First-principles data

With r2SCAN, we obtain for a (1 0 0)-oriented Se5 Te1 surface (space group #5) (15.8 Å film) a calculated minimum direct band gap of 0.731 eV.

With HSE06, we obtain for a (100)-cut slab of intermetallic Cu$_8$Al (about 8 Å thick ({110} on the underlying cubic axes)) a calculated band gap of 0.00 eV.

Calculations on a (0 0 1)-oriented Cs1 H2 O2 P1 surface (space group #62) (11.9 Å film) with HSE06 yield a surface energy σ of 0.08 J/m^2.

With SCAN+rVV10, we obtain for $\mathrm{Sn_{Bi}}$ in intermetallic U$_3$Bi$_4$ (space group #220) (12.5% Sn) a N(E) within ~0.4 eV of E$_F$ of 3.008 states/eV per atom, a near-E$_F$ spin polarization of 80.21 %, a net magnetic moment of the simulation cell (spin only) of 14.6 μB and a maximum local spin moment of 2.345 μB.

With PBEsol, we obtain for Cu2 F2 S1 Se1 Sr2 (space group #99) (remark: doubtful) a hole eff. mass (directional harmonic avg.) of 0.713 mₑ.

With PBEsol+DMFT, we obtain for $\mathrm{V_{Ti}}^{0}$ (site 2 of 2) in Ti$_2$SnPtS$_8$ (titanium tin platinum sulfide) (space group #156) (36-atom cell) a highest long-lived on-site d-electron moment in the paramagnetic (PM) phase of 0.063 μB and a largest instantaneous d-shell magnetic moment of 1.408 μB.

With HSE06, we obtain for W substituting for Re (7-fold site) in ReI3 (space group P21/m) (1 in 6) (remark: doubtful) a calculated largest energy gap near the Fermi level of 0.764 eV.

Calculations on $\mathrm{Se_{S}}$ (site 2 of 3) in Cd3 S3 Te4 Zn4 (space group #160) (1 in 9) with r2SCAN yield a lattice parameter a of 4.244 Å, a lattice parameter c of 73.64 Å, an average nearest-neighbor distance at the 4-coordinate dopant site of 2.656 Å and a per-atom volume change ΔV/V$_0$ of 0.645 %.

With MN12-SX, we obtain for $\mathrm{Cr_{Mo}}$ in Chevrel-phase Mo$_3$Te$_4$ (1 in 12) a calculated largest energy gap near the Fermi level of 1.046 eV and a calculated gap between the highest occupied and lowest unoccupied levels of 0.121 eV. As measured, undoped Mo3Te4 (hR15, R-3) has a band gap of 0 eV (a metal, no gap).

With PBEsol, we obtain for $\mathrm{Zr_{Nb}}$ in TaNbN (tantalum niobium nitride) (space group #164) (1 in 8) a N(E) within ~0.4 eV of E$_F$ of 0.401 states/eV per atom.

With r2SCAN, we obtain for the (11-20) surface of MoNi2 (space group P6/mmm) (10.1 Å film) an electron work function of 4.89 eV.

Calculations on $\mathrm{Cs_{K}}$ in Ca2 I1 K1 O6 (space group #146) (1 in 4) with r2SCAN yield a lattice parameter a of 5.826 Å, a lattice parameter c of 15.66 Å, an average nearest-neighbor distance at the 3-coordinate dopant site of 2.685 Å and a per-atom volume change ΔV/V$_0$ of 2.885 %.

Calculations on TaMo$_2$WSe$_8$ (tantalum molybdenum tungsten selenide) (space group #25) with r²SCAN+D3(BJ) yield a N(E) within ~0.4 eV of E$_F$ of 0.299 states/eV per atom and an enthalpy of mixing ΔH$_{mix}$ from the Pmm2 end members TaW$_3$Se$_8$ and TaMo$_3$Se$_8$ of -1.196 meV/atom.

Calculations on $\mathrm{V_{Si}}^{0}$ (site 4 of 10) in Ge3 Si10 Sn1 (space group #160) (42-atom cell, from the pure elements) with HSE06 (remark: doubtful: it includes the strain energy of another functional's geometry) yield an energy of formation of 1.29 eV.

With BLYP, we obtain for a (0 0 1)-oriented intermetallic MgSn$_2$ surface (space group #12) (8.6 Å film) (remark: doubtful) an electron work function of 3.65 eV.

With r²SCAN+D4, we obtain for La5 P1 Sb4 (space group #139) a cell volume per atom of 33.6 Å3/atom.

With PBEsol, we obtain for $\mathrm{Pb_{Al}}$ (site 3 of 3) in intermetallic HfNi$_4$Al$_3$ (space group #123) (1 in 12) a N(E) within ~0.4 eV of E$_F$ of 0.531 states/eV per atom.

Calculations on Pb$_2$TiNbO$_6$ (lead titanium niobium oxide) (space group #123) with HSE06 yield a N(E) within ~0.4 eV of E$_F$ of 0.221 states/eV per atom.

Calculations on an isolated sheet of NiTa$_2$Se$_6$ (nickel tantalum selenide) (space group #12) (2 layers) with HSE06+D3(BJ) (remark: doubtful) yield an electron work function of 5.23 eV.

With r2SCAN, we obtain for a (100)-cut slab of intermetallic Cu$_5$Zn$_2$Al (about 7 Å thick ({110} on the underlying tetragonal axes), with Ga for the outermost Al) a calculated band gap of 0.00 eV.

With B1WC, we obtain for In2 S2 Se2 Zn1 (space group #35) (remark: doubtful: it includes the strain energy of another functional's geometry) an enthalpy of mixing ΔH$_{mix}$ from the P-42m end members ZnIn$_2$Se$_4$ and ZnIn$_2$S$_4$ of 2.786 meV/atom.

Calculations on $\mathrm{Ge_{Al}}$ in intermetallic ScNiAl (space group #157) (1 in 9) with TM (remark: doubtful: it includes the strain energy of another functional's geometry) yield a substitution energy E$_{sub}$ of -0.76 eV.

With r²SCAN+rVV10, we obtain for a (0 1 0)-oriented F1 In1 O3 Se1 surface (space group #11) (10.2 Å film) a conduction band minimum below the vacuum level of 3.89 eV.

Calculations on $\mathrm{Be_{Ni}}$ in NiAl$_2$O$_4$ (nickel aluminum oxide) (space group #141) (1 in 4) with r2SCAN yield a near-E$_F$ spin polarization of -99.98 %, a net magnetic moment of the simulation cell (spin only) of 6 μB and a maximum local spin moment of 1.678 μB.

Calculations on a neutral Cd-on-Te antisite in Cd3S2Te (space group P63mc) (48-atom cell, from the pure elements) with r2SCAN yield an energy of formation of 2.94 eV.

Calculations on intermetallic W$_6$PdIr (space group #200) with LAK yield a N(E) within ~0.4 eV of E$_F$ of 0.882 states/eV per atom and an enthalpy of mixing ΔH$_{mix}$ from the Pm-3n end members W$_3$Ir and W$_3$Pd of 4.045 meV/atom.

With r2SCAN, we obtain for intermetallic MgZrPd$_2$ (space group #123) a cell volume per atom of 17.5 Å3/atom.

With HSE06, we obtain for intermetallic Cu$_8$In (space group #139) a cell volume per atom of 13.0 Å3/atom.

With PBEsol, we obtain for Zn$_3$Ta$_2$O$_8$ (zinc tantalum oxide) (space group #15) an E$_f$ of -2.24 eV atom⁻¹.

Calculations on $\mathrm{Ag_{Bi}}^{0}$ in intermetallic La$_2$AgBi (space group #123) (32-atom cell, from the pure elements) with HSE06 (remark: doubtful: it includes the strain energy of another functional's geometry) yield an energy of formation of 1.86 eV.

Calculations on FeCoPt4Ni6 (space group Immm) with PET-OMat-S (machine-learned potential) yield a cell volume per atom of 12.6 Å3/atom.

With r²SCAN+D3(BJ)-ATM, we obtain for Ir substituting for Si in chalcopyrite ZnSiP2 (space group I-42d) (1 in 10) a net magnetic moment of the simulation cell (spin only) of 1 μB and a maximum local spin moment of 0.282 μB.